Simulation summary

monoclinic InGaO3; a calculation of effective masses (r2SCAN on HSE06's structure, without spin-orbit coupling); magnitude of the exchange splitting of the valence band edge 0.00 eV